Simulation summary

HSE06 gives a neutral Hg vacancy defect (site 2 of 4) in Hg4Cd4S5Te3 (Pm, no. 6) (32-atom host supercell, chemical potentials taken from the elemental phases) (remark: doubtful: it includes the strain energy of another functional's geometry) a defect formation energy of 2.08 eV.